Calculated properties

Crystal  Symmetry  Method  Formation enthalpy [eV atom⁻¹]
Rb$_2$KO$_3$N  I4cm, tetragonal  r2SCAN+rVV10  -1.09
ScHBr  R$\bar{3}$m, rhombohedral  r2SCAN+rVV10  -1.34
MgSbAsO6  P312  HSE  -1.67
BiSn$_2$PdBa  I4mm, tetragonal  r²SCAN  -0.64
ThCaP$_2$  R$\bar{3}$m, rhombohedral  r2SCAN+rVV10  -1.63
caesium tellurite  P$\bar{3}$, trigonal  r2SCAN+rVV10  -1.67
InAgLi$_2$  F$\bar{4}$3m, cubic  r²SCAN  -0.31
Ag$_3$Na$_3$P$_2$  R$\bar{3}$m, rhombohedral  r2SCAN+rVV10  -0.28
polar corundum gallium iron oxide  -  r²SCAN  -1.85
BeMg$_4$Si$_{10}$O$_{25}$  Ccc2, orthorhombic  r²SCAN  -3.00
ZnRb$_4$SbCl$_3$  Pmn2$_1$, orthorhombic  HSE  -1.50
In$_2$Nb$_3$Li  P4/mmm, tetragonal  r²SCAN  -0.15
AlZn$_2$PS$_2$  Imm2, orthorhombic  r2SCAN+rVV10  -0.89
AgMg$_2$Sr$_2$P$_3$  P6$_3$/mmc, hexagonal  r²SCAN  -1.05
AlZnLi  Imma, orthorhombic  r²SCAN  -0.15
BaCaTe2  R-3m  r2SCAN+rVV10  -2.00
LiTiCu4  F-43m  r²SCAN  0.01
LiV2Os  Fm-3m  r²SCAN  -0.02
potassium metagermanate  Cmc2$_1$, orthorhombic  GGA-PBEsol  -1.81
ZnBN  P$\bar{6}$m2, hexagonal  r2SCAN+rVV10  -0.83
ZnNa$_2$SiTe$_4$  C2, monoclinic  r2SCAN+rVV10  -0.60
Ta$_2$CTe$_2$  P$\bar{3}$m1, trigonal  r2SCAN+rVV10  -0.56
Ge2ON2  Cmc21  r2SCAN+D4  -0.70
SnGaCa  P$\bar{6}$m2, hexagonal  r²SCAN  -0.56